* Fe substitution at Mo paired with a neighbouring H adatom, free-standing 2D 2H-MoS2: HSE06 (remark: such sites, shapes and spins missed their lab check) shortest Fe–S interatomic distance at charge +1 2.26 Å, q_Bader(Fe), charge state +1 0.92 e, shortest H–S interatomic distance at charge +1 1.35 Å, z(H) − z(outer atomic plane), charge state q = +1 1.18 Å, q_Bader(H), charge state +1 0.05 e, shortest Fe–S interatomic distance at charge 0 2.23 Å